DFT results

* cubic perovskite caesium lead fluoride, conduction electrons: r²SCAN + SOC Seebeck coefficient at 600 K (doping 1e+18 per cm³) -465 μV/K, Seebeck coefficient at 600 K (doping 1e+19 per cm³) -271 μV/K, Seebeck coefficient at 600 K (doping 1e+20 per cm³) -108 μV/K
* CaCuN (space group P42/mmc), electrons: r²SCAN + SOC (remark: The undoped crystal's own electrons and holes change the coefficient by 10 μV/K or more up to 10¹⁹ per cm³ at 600 K and up to 10²⁰ at 900 K, and the second set's often at heavier doping and lower temperature too. Those values hang on the gap, and on giving electrons and holes the same relaxation time. r2SCAN usually makes a gap too narrow. HSE06 gives these bands a gap of 1.36 eV) Seebeck coefficient at 600 K (doping 1e+18 per cm³) -331 μV/K, Seebeck coefficient at 600 K (doping 1e+19 per cm³) -381 μV/K, Seebeck coefficient at 600 K (doping 1e+20 per cm³) -214 μV/K, Seebeck coefficient at 600 K (doping 1e+21 per cm³) -56 μV/K
* Sb3O4F (space group P21/c), conduction electrons: HSE06 + SOC Seebeck coefficient at 600 K (doping 1e+18 per cm³) -663 μV/K, Seebeck coefficient at 600 K (doping 1e+19 per cm³) -464 μV/K, Seebeck coefficient at 600 K (doping 1e+20 per cm³) -268 μV/K, Seebeck coefficient at 600 K (doping 1e+21 per cm³) -104 μV/K
* Ba4Se3S (space group R-3m), electrons: r²SCAN + SOC Seebeck coefficient at 600 K (doping 1e+18 per cm³) -588 μV/K, Seebeck coefficient at 600 K (doping 1e+19 per cm³) -391 μV/K, Seebeck coefficient at 600 K (doping 1e+20 per cm³) -201 μV/K, Seebeck coefficient at 600 K (doping 1e+21 per cm³) -53 μV/K
* Ga3AsTeSe2 (space group Cm), electrons: r²SCAN + SOC (remark: The undoped crystal's own electrons and holes change the coefficient by 10 μV/K or more up to 10¹⁸ per cm³ at 600 K and up to 10¹⁸ at 900 K, and the second set's often at heavier doping and lower temperature too. Those values hang on the gap, and on giving electrons and holes the same relaxation time. r2SCAN usually makes a gap too narrow. HSE06 gives these bands a gap of 0.85 eV) Seebeck coefficient at 600 K (doping 1e+18 per cm³) -306 μV/K, Seebeck coefficient at 600 K (doping 1e+19 per cm³) -152 μV/K, Seebeck coefficient at 600 K (doping 1e+20 per cm³) -80 μV/K
* β-caesium lead bromide, conduction electrons: r²SCAN + SOC Seebeck coefficient at 600 K (doping 1e+18 per cm³) -391 μV/K, Seebeck coefficient at 600 K (doping 1e+19 per cm³) -205 μV/K, Seebeck coefficient at 600 K (doping 1e+20 per cm³) -77 μV/K
* Pt2KSe3 (space group R-3m), conduction electrons: HSE06 + SOC Seebeck coefficient at 600 K (doping 1e+18 per cm³) -559 μV/K, Seebeck coefficient at 600 K (doping 1e+19 per cm³) -362 μV/K, Seebeck coefficient at 600 K (doping 1e+20 per cm³) -177 μV/K, Seebeck coefficient at 600 K (doping 1e+21 per cm³) -53 μV/K
* NbRhSr4O8 (space group Cmmm), conduction electrons: HSE06 + SOC Seebeck coefficient at 600 K (doping 1e+18 per cm³) -561 μV/K, Seebeck coefficient at 600 K (doping 1e+19 per cm³) -363 μV/K, Seebeck coefficient at 600 K (doping 1e+20 per cm³) -167 μV/K, Seebeck coefficient at 600 K (doping 1e+21 per cm³) -45 μV/K
* ordered Mg0.25Zn0.75Te (space group I-42m), conduction electrons: HSE06 + SOC Seebeck coefficient at 600 K (doping 1e+18 per cm³) -346 μV/K, Seebeck coefficient at 600 K (doping 1e+19 per cm³) -171 μV/K, Seebeck coefficient at 600 K (doping 1e+20 per cm³) -99 μV/K
* rhombohedral barium carbodiimide, conduction electrons: HSE06 + SOC Seebeck coefficient at 600 K (doping 1e+18 per cm³) -556 μV/K, Seebeck coefficient at 600 K (doping 1e+19 per cm³) -359 μV/K, Seebeck coefficient at 600 K (doping 1e+20 per cm³) -173 μV/K, Seebeck coefficient at 600 K (doping 1e+21 per cm³) -40 μV/K
* SnSrSiO5 (space group C2/c), hole carriers: HSE06 + SOC Seebeck coefficient at 600 K (doping 1e+18 per cm³) 743 μV/K, Seebeck coefficient at 600 K (doping 1e+19 per cm³) 544 μV/K, Seebeck coefficient at 600 K (doping 1e+20 per cm³) 346 μV/K, Seebeck coefficient at 600 K (doping 1e+21 per cm³) 147 μV/K
* AlScSr2O5 (space group Ima2), hole carriers: r²SCAN + SOC Seebeck coefficient at 600 K (doping 1e+18 per cm³) 662 μV/K, Seebeck coefficient at 600 K (doping 1e+19 per cm³) 465 μV/K, Seebeck coefficient at 600 K (doping 1e+20 per cm³) 271 μV/K, Seebeck coefficient at 600 K (doping 1e+21 per cm³) 112 μV/K
* spinel mercury thioindate, conduction electrons: HSE06 + SOC Seebeck coefficient at 600 K (doping 1e+18 per cm³) -299 μV/K, Seebeck coefficient at 600 K (doping 1e+19 per cm³) -127 μV/K
* CdAg2SiSe3S (space group Cm), conduction electrons: r²SCAN + SOC Seebeck coefficient at 600 K (doping 1e+18 per cm³) -348 μV/K, Seebeck coefficient at 600 K (doping 1e+19 per cm³) -166 μV/K, Seebeck coefficient at 600 K (doping 1e+20 per cm³) -53 μV/K
* V2Ta2SrO11 (space group Cm), conduction electrons: r²SCAN + SOC Seebeck coefficient at 600 K (doping 1e+18 per cm³) -624 μV/K, Seebeck coefficient at 600 K (doping 1e+19 per cm³) -426 μV/K, Seebeck coefficient at 600 K (doping 1e+20 per cm³) -238 μV/K, Seebeck coefficient at 600 K (doping 1e+21 per cm³) -106 μV/K
* antifluorite dilithium telluride, hole carriers: HSE06 + SOC Seebeck coefficient at 600 K (doping 1e+18 per cm³) 606 μV/K, Seebeck coefficient at 600 K (doping 1e+19 per cm³) 408 μV/K, Seebeck coefficient at 600 K (doping 1e+20 per cm³) 219 μV/K, Seebeck coefficient at 600 K (doping 1e+21 per cm³) 81 μV/K
* scheelite-type ZnCaF4, conduction electrons: HSE06 + SOC Seebeck coefficient at 600 K (doping 1e+18 per cm³) -510 μV/K, Seebeck coefficient at 600 K (doping 1e+19 per cm³) -314 μV/K, Seebeck coefficient at 600 K (doping 1e+20 per cm³) -136 μV/K
* YPS (space group Pnma), holes: r²SCAN + SOC (remark: The undoped crystal's own electrons and holes change the coefficient by 10 μV/K or more up to 10¹⁹ per cm³ at 600 K and up to 10²⁰ at 900 K, and the second set's often at heavier doping and lower temperature too. Those values, of which some even have their sign reversed, hang on the gap, and on giving electrons and holes the same relaxation time. r2SCAN usually makes a gap too narrow. HSE06 gives these bands a gap of 0.89 eV) Seebeck coefficient at 600 K (doping 1e+18 per cm³) -143 μV/K, Seebeck coefficient at 600 K (doping 1e+19 per cm³) 447 μV/K, Seebeck coefficient at 600 K (doping 1e+20 per cm³) 305 μV/K, Seebeck coefficient at 600 K (doping 1e+21 per cm³) 133 μV/K
* LiCs2AsO4 (space group Cmc21), hole carriers: r²SCAN + SOC (remark: The holes are so heavy that they may hop rather than move in bands, which the calculation assumes) Seebeck coefficient at 600 K (doping 1e+18 per cm³) 827 μV/K, Seebeck coefficient at 600 K (doping 1e+19 per cm³) 628 μV/K, Seebeck coefficient at 600 K (doping 1e+20 per cm³) 430 μV/K, Seebeck coefficient at 600 K (doping 1e+21 per cm³) 233 μV/K
* TiCa6O8 (space group Fm-3m), conduction electrons: r²SCAN + SOC Seebeck coefficient at 600 K (doping 1e+18 per cm³) -776 μV/K, Seebeck coefficient at 600 K (doping 1e+19 per cm³) -578 μV/K, Seebeck coefficient at 600 K (doping 1e+20 per cm³) -381 μV/K, Seebeck coefficient at 600 K (doping 1e+21 per cm³) -192 μV/K
* Sb2Se3 (space group C2/m), electrons: r²SCAN + SOC (remark: The undoped crystal's own electrons and holes change the coefficient by 10 μV/K or more up to 10¹⁸ per cm³ at 600 K and up to 10¹⁹ at 900 K, and the second set's often at heavier doping and lower temperature too. Those values hang on the gap, and on giving electrons and holes the same relaxation time. r2SCAN usually makes a gap too narrow. HSE06 gives these bands a gap of 0.75 eV) Seebeck coefficient at 600 K (doping 1e+18 per cm³) -512 μV/K, Seebeck coefficient at 600 K (doping 1e+19 per cm³) -358 μV/K, Seebeck coefficient at 600 K (doping 1e+20 per cm³) -187 μV/K, Seebeck coefficient at 600 K (doping 1e+21 per cm³) -46 μV/K
* AuLaO3 (space group Pbcm), hole carriers: HSE06 + SOC Seebeck coefficient at 600 K (doping 1e+18 per cm³) 758 μV/K, Seebeck coefficient at 600 K (doping 1e+19 per cm³) 559 μV/K, Seebeck coefficient at 600 K (doping 1e+20 per cm³) 361 μV/K, Seebeck coefficient at 600 K (doping 1e+21 per cm³) 166 μV/K
* GaPt2Hf2Sb (space group I-42d), conduction electrons: r²SCAN + SOC (remark: The undoped crystal's own electrons and holes change the coefficient by 10 μV/K or more up to 10¹⁸ per cm³ at 900 K, and the second set's often at heavier doping and lower temperature too. Those values hang on the gap, and on giving electrons and holes the same relaxation time. HSE06 gives these bands a gap of 1.20 eV) Seebeck coefficient at 600 K (doping 1e+18 per cm³) -659 μV/K, Seebeck coefficient at 600 K (doping 1e+19 per cm³) -462 μV/K, Seebeck coefficient at 600 K (doping 1e+20 per cm³) -271 μV/K, Seebeck coefficient at 600 K (doping 1e+21 per cm³) -107 μV/K
* TmBi2O4I (space group P4/mmm), electrons: r²SCAN + SOC Seebeck coefficient at 600 K (doping 1e+18 per cm³) -420 μV/K, Seebeck coefficient at 600 K (doping 1e+19 per cm³) -228 μV/K, Seebeck coefficient at 600 K (doping 1e+20 per cm³) -79 μV/K